Hf₅Si₈Zr₃ (space group #5) by SCAN (remark: doubtful: it includes the strain energy of another functional's geometry) → formation energy per atom -0.9 eV atom⁻¹
CuF₂I₂Sb (space group #99) by LDA → formation energy per atom -1.2 eV atom⁻¹
Al₂Se₂Te (space group #166) by PET-OMAD-S (machine-learned potential) (remark: doubtful: it includes the strain energy of another functional's geometry) → formation energy per atom -0.6 eV atom⁻¹
CdF₆LiMn (space group #15) by PBE+U → formation energy per atom -2.8 eV atom⁻¹
GaIn₃P₄ (space group #65) by MACE-MPA-0 (machine-learned potential) → formation energy per atom 0.0 eV atom⁻¹
Pb₅SiSn₂ (space group #156) by RPBE (remark: doubtful: it includes the strain energy of another functional's geometry) → formation energy per atom 0.3 eV atom⁻¹
CoSmSn₂ (space group #63) by PBE → formation energy per atom -0.5 eV atom⁻¹
BaHfO₆SrTi (space group #216) by r2SCAN → formation energy per atom -3.5 eV atom⁻¹
AgCo (space group #164) by LAK (remark: doubtful: it includes the strain energy of another functional's geometry) → formation energy per atom 0.3 eV atom⁻¹
C₆Si₅Ta (space group #157) by LDA (remark: doubtful: it includes the strain energy of another functional's geometry) → formation energy per atom -0.1 eV atom⁻¹
InN₂Sc (space group #156) by RPBE → formation energy per atom -0.6 eV atom⁻¹
VMoTe4 (space group P-6m2) by PBE (remark: doubtful: it includes the strain energy of another functional's geometry) → formation energy per atom -0.2 eV atom⁻¹
PtAuIn2Ge2 (space group R-3m) by SevenNet-l3i5 (machine-learned potential) → formation energy per atom -0.3 eV atom⁻¹
FGe₂N (space group #39) by PBEsol (remark: doubtful: it includes the strain energy of another functional's geometry) → formation energy per atom -0.4 eV atom⁻¹
Nb₂O₅ (space group #139) by LDA (remark: doubtful: it includes the strain energy of another functional's geometry) → formation energy per atom -2.9 eV atom⁻¹; vs experiment: Nb2O5 (phase not stated): formation enthalpy -1940 kJ/mol (298 K)
Hf2Ti2VN5 (space group R-3m) by PET-OMAD-S (machine-learned potential) → formation energy per atom -1.8 eV atom⁻¹
PbSe₂Sn (space group #123) by r2SCAN → formation energy per atom -0.6 eV atom⁻¹
CNTi₂W₂ (space group #119) by PBEsol → formation energy per atom -0.6 eV atom⁻¹
Co2Pt2PbGe (space group P-6m2) by MACE-MPA-0 (machine-learned potential) → formation energy per atom 0.2 eV atom⁻¹
BiF₁₂Li₂Sb (space group #2) by PW91 (remark: doubtful: it includes the strain energy of another functional's geometry) → formation energy per atom -2.3 eV atom⁻¹
LaSi₂Zn₃ (space group #191) by PBE → formation energy per atom -0.2 eV atom⁻¹
Al₃B₃N₅P (space group #156) by LDA (remark: doubtful: it includes the strain energy of another functional's geometry) → formation energy per atom -0.5 eV atom⁻¹
AsB₄N₃ (space group #44) by PBE+D3(BJ) → formation energy per atom -0.2 eV atom⁻¹
CsF₂K (space group #123) by PET-MAD-S 1.6 (machine-learned potential) → formation energy per atom -2.9 eV atom⁻¹